MACE-MPA-0 (machine-learned potential) run on NaBiO2 (R-3m, no. 166) finished: frequency of the lowest Γ-point optical mode (negative values denote imaginary frequencies) = -46.83 1/cm
r²SCAN run on Na2PdI6 (Fm-3m, no. 225) finished: frequency of the lowest Γ-point optical mode (negative values denote imaginary frequencies) = -67.34 1/cm